Q: What does r2SCAN give for Ag5In2F12 (space group C2/m)?
A: The mean Bader basin volume (Ag) is 18.6 Å³, the mean Bader basin volume (In) is 10.5 Å³ and the mean Bader basin volume (F) is 12.5 Å³.